RPBE//rev-vdW-DF2 predicts that the reaction Ni(acac)2* + H* → Ni(acac)* + Hacac* on Al-terminated Ni2Al3(10-11) (Hacac: acetylacetone (enol), acac: acetylacetonate) (remark: a much lower path may exist; only an estimate, as no saddle converged) has an activation barrier from reactants adsorbed at infinite separation of 3.10 eV.

r2SCAN meta-GGA gives an O atom (bonded to 1 In, 1 Ga and 1 Zn; to 1 In, 1 Ga and 2 Zn without the defect; 2.46 Å from the defect) at an O vacancy holding two H (charge 0; as two H on metals; the missing O was bonded to 2 In and 1 Zn; nearest metals Zn at 2.0 Å, In at 2.1 Å, Zn at 2.9 Å, In at 3.1 Å and Zn at 3.4 Å) in non-crystalline In–Ga–Zn oxide with [In]:[Ga]:[Zn] = 2:1:2 (remark: such values missed their lab check; a learned potential made the glass; includes a lasting rearrangement of the glass) a ¹⁷O quadrupolar coupling constant C_Q of 5.74 MHz and an asymmetry parameter of the nuclear quadrupole interaction of 0.19.

HSE06 on r²SCAN geometries gives an extra Ir atom in hydrogenated amorphous silicon carbide (SiC:H) with 42% H (in charge state 0, mean value across supercells) (remark: not checked against measurements; the glass is a bond-switching model; a lower path may be missing; charge or spin leaves the guest in some cells) a migration barrier over 10 Å from the lowest-energy site of 3.94 eV.

r²SCAN + T-matrix and Boltzmann transport predicts that the $\mathrm{S_{C}}$ defect in 3C-silicon carbide (F$\bar{4}$3m, No. 216) (1 × 10²⁰ cm⁻³ defects in the +1 charge state, 1 unpaired electron each, excluding scattering by free carriers) (remark: this method missed its lab check on dopants that give free carriers; the defect's scattering is probably a little low; leaves out scattering by the defect's spin or reorientation; sensitive to a small gap between the defect's levels) has an average phonon-defect relaxation rate 1/τ at 2 THz, force-constant change only of 0.051 ns⁻¹, an average phonon-defect relaxation rate 1/τ at 3 THz, force-constant change only of 0.30 ns⁻¹, an average phonon-defect relaxation rate 1/τ at 4 THz, force-constant change only of 1.1 ns⁻¹, an average phonon-defect relaxation rate 1/τ at 6 THz, force-constant change only of 11 ns⁻¹, an average phonon-defect relaxation rate 1/τ at 8 THz, force-constant change only of 100 ns⁻¹ and an average phonon-defect relaxation rate 1/τ at 12 THz, force-constant change only of 69 ns⁻¹.

RPBE on r²SCAN geometries predicts that Sn on Ta's site in amorphous Ta39Al14N47 (mean over sites) (remark: not checked against measurements; a learned potential made the glass; some hops don't start from their lowest state; sites were chosen for an easy hop of the host's atom) has a binding energy of the solute–V_Ta pair at neighbouring sites (positive = bound) of 0.08 eV, a jump barrier into an adjacent tantalum vacancy of 0.55 eV and an E$_a$(vacancy hop) − E$_a$(Ta self-hop), from barrier difference minus vacancy binding of -0.97 eV.

r²SCAN+rVV10 predicts that the reaction O-Ge(OEt)3* + Se(SiMe3)2 → O-Ge(OEt)2(Se(SiMe3))* + SiMe3(OEt) (ligand swap with a co-reactant; following O-H* + Ge(OEt)4 → O-Ge(OEt)3* + EtOH; the grafted Ge is bonded to one O of the surface) on hydroxylated α-cristobalite SiO$_2$(101) (single silanols, 4.9 OH/nm²) (in-plane supercell area of 1.63 nm²) (remark: not checked against measurements) has a forward barrier from the adsorbed state of 1.17 eV, an energy of the transition state with respect to the infinitely separated reactants of 0.48 eV, an E(TS) − E(adsorbed products) of 1.54 eV and a largest energy rise from any state to any later state along the reaction coordinate, including product desorption of 1.17 eV.

HSE06 on r²SCAN geometries gives an O atom (bonded to 4 Zn; 3.74 Å from the defect) at interstitial H (charge -1; as a hydroxyl; nearest metals Zn at 2.5 Å, Zn at 2.6 Å, Zn at 2.6 Å, Zn at 2.7 Å and In at 2.7 Å) in non-crystalline In-Zn oxide of metal composition In:Zn = 1:5 (remark: such values missed their lab check; a learned potential made the glass; it may ionize in a larger cell; metals trap two of the electrons, and in HSE06 such forms are almost never as stable as charge +1; includes a lasting rearrangement of the glass) a ¹⁷O quadrupolar coupling constant C_Q of -2.14 MHz.

DFT (PBEsol) gives the band of the symmetric N-H stretch of NH2 bonded to Si (2 modes per cell) at the reacting site before the step N-H* + Hf(NEtMe)4 → N-Hf(NEtMe)3* + HNEtMe on dimerized Si(100)-(2×1) slab with one Si–NH$_2$ and one Si–H bond per dimer (all Si–NH$_2$ on the same side of the row) (in-plane cell area of 1.2 nm²) a mean bond length ⟨r⟩ of the stretching bonds of 1.024 Å.

r²SCAN+rVV10//rev-vdW-DF2 gives solid Ba(C11H21N2)2 (C11H21N2 has SMILES CC(=CC(C)=NC(C)C)[N-]C(C)C) (hypothetical molecular crystal built by substitution into the Sr analogue's structure, C2/c, 2 f.u. per primitive cell) (remark: the same calculation in rev-vdW-DF2 missed its lab check on differences between like compounds; melting and decomposition are ignored; a very soft mode may overstate the entropy and pressure) a log10 of the vapor pressure in Pa at 25 °C of -6.8, a log10 of the vapor pressure in Pa at 125 °C of -0.1, a log10 of the vapor pressure in Pa at 175 °C of 2.1, a log10 of the vapor pressure in Pa at 225 °C of 3.8 and a sublimation temperature at 1 Torr vapor pressure of 449 K.

r²SCAN with HSE06 band edges predicts that Er on Sc's site in ScAl7N8 (Cm) (an ordered alloy) has a most positive thermodynamically stable charge state of 1 e and a lower limit of the stable charge states of 0.00 e.

r2SCAN meta-GGA predicts that the $\mathrm{La_{Ru}}$ defect in Ru$_2$Al$_3$ intermetallic (I4/mmm, No. 139) has a Bader charge on La of 0.61 e, a La magnetic moment of 0 Bohr magnetons, a defect relaxation volume of 21.1 Å3, a minimum La-Ru distance of 2.68 Å and a minimum La-Al distance of 2.83 Å.

r2SCAN meta-GGA predicts that the $\mathrm{P_{i}}$ defect in ZB indium phosphide (charge +1, Cs symmetry, local vibrational mode: the 6th highest of 7 found about its light atoms, mostly of atoms other than the defect's P, in a phonon gap) (remark: its lab check passed, but had no case like this) has a harmonic frequency of 257 cm^-1.

RPBE gives a single Os adatom on Ta(110) (remark: the same calculation in r2SCAN+rVV10 missed its lab check on barriers) an adatom migration barrier for hopping in the most favourable direction of 0.823 eV.

a mean-field microkinetic model on rev-vdW-DF2 (worse than guessing on published processes) predicts that thermal ALD of Ru on Ru(10-11) from Ru(C6H6)(chd), then CH3OH (doses: 10 Pa for 2 s then 100 Pa for 10 s, with 5 s purges, chd: 1,3-cyclohexadiene) (remark: this model missed its lab check; the model has no sink for the precursor's carbon, so any that stays limits growth; no growth of Ru, with solid C favoured; that may be false, as this functional puts deposition too far uphill) has a net growth per cycle (GPC) of Ru at 100 °C of 0.012 atoms/nm², a net growth per cycle (GPC) of Ru at 200 °C of 0.00 atoms/nm², a net growth per cycle (GPC) of Ru at 300 °C of 0.00 atoms/nm² and a net growth per cycle (GPC) of Ru at 400 °C of 0.00 atoms/nm².

r2SCAN meta-GGA gives an O vacancy near the interface of a HfO$_2$ and SiO$_2$ bilayer on Si(001), HfO$_2$ outermost (3.6 Å from the second SiO$_2$/HfO$_2$ interface, numbered 3, into amorphous HfO$_2$, 3 Hf bonded) (remark: one site in one model; not converged with the cell's size; a lower structure may be missing; the same calculation in HSE06 missed its lab check) an effective correlation energy U (negative for negative-U behavior), charge state +1 of 0.02 eV.

rev-vdW-DF2//r²SCAN+rVV10 gives the reaction HfBr4* → HfBr4(g) at the added Hf atom (originally bonded to 6 F) on HfF$_4$(100) carrying one additional HfF$_4$ formula unit (surface area of 1.52 nm² per cell) (remark: not checked against measurements; a state may be metastable) an E$_{des}$ of the etch product of 1.02 eV.

HSE06 ΔSCF on r²SCAN+rVV10 geometries predicts that a C atom (in C2H5Al; bonded to 3 H and C) of the adsorbed product of the step O-H* + O-AlEt2* → (O)2AlEt* + C2H6 (earlier: AlEt3 monomer binds at O-H and loses Et as C2H6) on amorphous Ta$_2$O$_5$ surface at a coverage of 4.7 OH per nm² (θ = 0.79 nm⁻²) (remark: its lab check passed, but had no case like this; one small patch, and a learned potential made the glass; the surface is metastable, as it has a lower form; the product may have lower forms) has a C 1s binding energy (referenced to the vacuum level of the adsorbate-free surface, calibrated to one measured line) of 289.10 eV.

DFT (PBEsol) gives the band of the Ga-O stretch of OH2 bonded to Ga (mixed with the torsion of OH bonded to Ga; 4 modes per cell) on GaN(0001), with OH on three in four of the top Ga atoms and H2O on the rest (1.0 nm² cell) (remark: not checked against measurements; the slab has an unscreened polarization field; another conformer than in r2SCAN+rVV10) an IR band intensity per simulation cell (electric field along the surface normal) of 7.2 km/mol.

HSE06 on r²SCAN geometries gives an O atom (bonded to 1 Ga and 2 Zn; 3.11 Å from the defect) at an O vacancy holding one H (charge -1; as H on metal; the missing O was bonded to 2 In, 1 Ga and 1 Zn; nearest metals In at 1.8 Å, In at 2.2 Å, Ga at 2.4 Å, Zn at 2.8 Å and Zn at 3.4 Å) in amorphous In-Ga-Zn oxide (In:Ga:Zn = 2:1:3) (remark: such values missed their lab check; a learned potential made the glass; it may ionize in a larger cell; metals trap two of the electrons, and in HSE06 such forms are almost never as stable as charge +1; includes a lasting rearrangement of the glass) a ¹⁷O quadrupolar coupling constant C_Q of 3.26 MHz.

optB88-vdW//rev-vdW-DF2 gives the reaction 5 Ti(N(CH3)2)4(g) + 3/2 Si3H8(g) → Ti5Si3(s) + 20 CH3NCH2(g) + 13 H2(g) + 3/2 SiH4(g) (remark: this method missed its lab check, putting depositions too far uphill) a reaction energy without zero-point or thermal corrections of 27.10 eV, a Gibbs free energy of reaction at 200 °C and 1 bar partial pressure of each gas of 5.42 eV, a Gibbs free energy of reaction at 300 °C and 1 bar partial pressure of each gas of 1.64 eV and a Gibbs free energy of reaction at 400 °C and 1 bar partial pressure of each gas of -2.17 eV.

ωB97M-V/SMD//B3LYP-D4 predicts that SiH(SiH$_3$)(OH)-SiH$_3$ + HF + H$_3$O⁺ (aqueous Si–Si cleavage, Si cluster model) (3 additional explicit water molecules, 1 M preassociated etchant, associative pathway) (remark: this method missed its lab check) has a Gibbs free energy of the reactant complex relative to the separated reactants at 25 °C of 21.6 kJ mol⁻¹, a ΔG at 25 °C from the separated reactants to the first transition state (Si–F bond formation with hydrogen transfer) of 79.0 kJ mol⁻¹, a ΔG of the first intermediate (adduct) vs. separated reactants at 25 °C of 64.8 kJ mol⁻¹, a ΔG of the second intermediate vs. separated reactants (adduct, 25 °C) of 17.2 kJ mol⁻¹, a Gibbs energy of the third transition state relative to the separated reactants (Si-Si breaks and 2 H transfers, 25 °C) of 108.2 kJ/mol and a G$_{rel}$ of the product complex (25 °C, reference: infinitely separated reactants) of -100.4 kJ mol⁻¹.

DFT (PBEsol) predicts that anatase-phase TiO$_2$ with antimony substituting for 4 of the titanium atoms and 1 titanium vacancy in 16 formula units (most stable of the configurations tested, unstressed, P1 space group, axes in the ideal anatase setting with a ≤ b) (remark: the same calculation in PBEsol on the r2SCAN+rVV10 structure missed its lab check) has an optical relative permittivity parallel to a of 5.64, an optical dielectric constant along the b axis of 5.58 and an electronic (ion-clamped) permittivity along c of 5.43.

DFT-LDA predicts that perovskite BaZrO3 with 1 Mg for Zr and 1 W for Zr in 8 formula units (lowest arrangement found, stress-free, space group C2/m, pseudocubic axes a ≤ b ≤ c, single domain at 0 K and fixed strain) (remark: the same calculation in r2SCAN+rVV10 missed its lab check) has a minimum principal static relative permittivity of 45.1, an intermediate principal component of the diagonalized static dielectric tensor of 69.4 and a maximum principal static relative permittivity of 79.3.

binary-encounter-Bethe (BEB) theory on Hartree-Fock orbitals with an ωB97M-V threshold predicts that gaseous La(NCO)3 (name: tris(isocyanato)lanthanum) (remark: not checked against measurements) has a total electron-impact ionization cross section at 100 eV of 16.6 Å², a total electron-impact ionization cross section at 200 eV of 14.1 Å², a total electron-impact ionization cross section at 500 eV of 8.68 Å² and a total electron-impact ionization cross section at 1000 eV of 5.37 Å².

RPBE on r²SCAN geometries predicts that vacancy-mediated Ir diffusion in TaSi$_2$ (tantalum disilicide) (P6$_2$22, No. 180) (occupying the Si lattice site, associated with a missing Si atom) (remark: not checked against measurements) has a solute–vacancy binding energy (positive = attractive) of 0.30 eV.

DD-r²SCAN gives $\mathrm{H_{i}}$–$\mathrm{Sc_{Al}}$ in wurtzite aluminum nitride (spin state with total moment 0 μB for defect charge +1 and 1 μB for defect charge 0, metastable form of the defect at charge +1) (remark: one charge is never the lowest (negative U); such values missed their lab check) an E$_{rel}$ (q = +1, from the q = 0 geometry) of 3.75 eV and an E$_{rel}$ (q = 0, from the q = +1 geometry) of 1.55 eV.

optB88-vdW//rev-vdW-DF2 predicts that O$_2$* → 2 O* on Cp-precovered Ir(111) (1.9 Cp/nm²) (in-plane cell area 1.61 nm²) (remark: the same calculation in rev-vdW-DF2 missed its lab check on clean surfaces' barriers; an adsorbed state may be short-lived; the layer has a lower arrangement that the search missed) has an E$_a$ from the adsorbed reactant of 0.04 eV.

r2SCAN meta-GGA predicts that Cl substituting for Ni at the coincidence interface of Si-terminated NiSi2(111) with N-terminated TiN(111) (substituting on the most open Ni site, one solute atom per 0.88 nm², matched at 7:12 surface cells, rotated by 10.9°, TiN strained by -2.8% and -2.8%) (remark: not checked against measurements; an idealized interface, with no sites tried inside the TiN) has an impurity segregation energy with respect to a substitutional lattice site in bulk NiSi$_2$ (negative if bound) of -3.86 eV.

LAK on r²SCAN geometries gives the O atom (of those within 4 Å) whose 1s level changes most at an O vacancy holding one H (charge +1) in non-crystalline In-Ga oxide of metal composition In:Ga = 2:1 (remark: such values missed their lab check; a learned potential made the glass; some sites aren't minima in HSE06; some sites include a lasting rearrangement of the glass) a ¹⁷O NMR quadrupolar coupling magnitude abs(C_Q), averaged over 24 sites of 3.45 MHz, a smallest absolute ¹⁷O quadrupole coupling constant C_Q among 24 sites of 1.31 MHz, a largest absolute ¹⁷O quadrupole coupling constant C_Q among 24 sites of 5.55 MHz, a 1σ dispersion in the magnitude of C_Q (e²qQ/h) for ¹⁷O over 24 sites of 1.26 MHz, a mean absolute ¹⁷O NQCC (C_Q) for the 5 sites with a first coordination shell of 2 In and 1 Ga of 4.71 MHz and a mean absolute ¹⁷O NQCC (C_Q) for the 3 sites with a first coordination shell of 2 In and 2 Ga of 2.65 MHz.

binary-encounter-Bethe (BEB) theory on G0W0 levels//ωB97X-D3(BJ) gives gaseous PdO (name: palladium monoxide) (remark: not checked against measurements) a total electron-impact ionization cross section at 10 eV of 0.115 Å², a total electron-impact ionization cross section at 12 eV of 0.718 Å², a total electron-impact ionization cross section at 15 eV of 1.98 Å², a total electron-impact ionization cross section at 20 eV of 3.80 Å², a total electron-impact ionization cross section at 30 eV of 6.06 Å² and a total electron-impact ionization cross section at 50 eV of 7.96 Å².

HSE06 on r²SCAN geometries gives an O atom (bonded to 3 In and 1 Zn; 3.00 Å from the defect) at an O vacancy (charge +2; the missing O was bonded to 1 In and 2 Zn; nearest metals Zn at 2.0 Å, Zn at 2.1 Å, In at 2.3 Å, Zn at 3.2 Å and In at 3.6 Å) in non-crystalline In-Zn oxide of metal composition In:Zn = 5:1 (remark: such values missed their lab check; a learned potential made the glass) a ¹⁷O quadrupolar coupling constant C_Q of 2.58 MHz.

PBEsol + Landauer transport gives the MnP-type NiSi (011) twin boundary with Mg in place of Si (number of solute atoms per unit GB area = 3.01 nm⁻²) (remark: the same calculation in r2SCAN missed its lab check on pure metals' clean boundaries; the solute hardly binds there; the solute's site lies off the boundary plane; may not be converged) a ΔRA relative to the clean boundary of 0.55 fΩ m², a RA of 2.33 fΩ m², an average reflection probability R of 57.0 % and a G/A (Landauer) of 0.2447 ×10¹⁵ S/m².